Simulation summary

We ran transition-state theory on r2SCAN+rVV10 on tricarbonyl(trimethylenemethane)ruthenium adsorbed on a full inhibitor layer of CF3COOH (bound by CF3COOH + OH* → C2O2F3* + H2O; 3.4 per nm²) on amorphous SiO2 with 4.1 OH per nm² (1.45 nm² cell) (remark: not checked against measurements; one patch of a glass that a learned potential made; the slab has a lower form; with estimated vibrations) and found that its Arrhenius activation energy of molecular desorption (250 °C) is 0.53 eV, its log10 of the prefactor of molecular desorption in s⁻¹ (250 °C) is 17.6, its log10 of the rate constant of molecular desorption in s⁻¹ (150 °C) is 11.3 and its log10 of the rate constant of molecular desorption in s⁻¹ (250 °C) is 12.5.